DFT results

Compound, Case, Method, Remark, Result
parallel bilayer of H-MoTe2 midway between AbA BcB and AbA CaC stacking, "biaxial strain ε = +4%, site order: bottom to top, uppercase = anion", LDA, not checked against measurements, energy relative to AbA BcB stacking 33.90 meV per unit cell; interlayer spacing d (between the facing atomic planes) 3.394 Å
a parallel bilayer of MoSe2 in AbA AbA stacking, "sites lettered from the bottom, anions in capitals", rev-vdW-DF2, not checked against measurements; sensitive to the choice of valence shells, energy relative to AbA BcB stacking 76.37 meV per unit cell; interlayer spacing d (between the facing atomic planes) 3.791 Å
intermediate structure of parallel bilayer WS2 halfway between the AbA BcB and AbA CaC configurations, "biaxial strain ε = +1%, site order: bottom to top, uppercase = anion", optB86b-vdW, not checked against measurements; sensitive to the choice of valence shells, energy relative to AbA BcB stacking 15.16 meV per unit cell; interlayer spacing d (between the facing atomic planes) 3.172 Å
Janus WSSe (Se-W-S from bottom to top) on monolayer MoSe2 with AbA CaC stacking, "registry given bottom first, anions in caps, strained to a shared lattice constant a", LDA, not checked against measurements, energy relative to AbA BcB stacking -2.44 meV per unit cell; interlayer spacing d (between the facing atomic planes) 3.083 Å; electrostatic potential of the top vacuum region relative to the bottom one -589.8 mV; in-plane rigid-layer mode frequency 18.7 cm^-1; interlayer breathing mode of rigid layers 28.4 cm^-1